formula; system; functional; remark; defect transition level (-2/-3) above EV of InP [eV]
V_In near the Al2O3/In-terminated InP(001) interface; IF 1, upper cation-terminated (001) InP face against Al2O3, depth 0.2 Å in InP, NN: 3 O, 2 P; TASK; "one site in one model; a metastable level in HSE06; not converged with the cell's size; a charge may be bound only by the small cell; the same calculation in HSE06 missed its lab check"; 0.95